First-principles data

| Crystal | Case | Functional | Remark | Anharmonicity-corrected wavenumber (Morse model) [cm-1] |
|---|---|---|---|---|
| hydroxylated (101) face of α-cristobalite SiO2 with 4.9 OH nm⁻² present as single silanols | band of the O-H stretch of weakly hydrogen-bonded OH bonded to Si (the lower in wavenumber of 2 such; one mode per cell) at the reacting site after the step O-Ru(C5H5)* + H2O + H2O → O-Ru(OH)* + CpH + H2O (earlier: RuCp2 binds at O-H and loses Cp as CpH), computational cell 1.6 nm² in area | r²SCAN+rVV10 | such values missed their lab check in r2SCAN+rVV10; the product may have lower forms; rough for a hydrogen-bonded group | 3505 |